DFT results

1. fluorite-type barium dichloride, -0.75% uniaxial strain parallel to [001]: PBE (remark: doubtful) hole effective mass mh* harmonically averaged over directions 1.237 m_0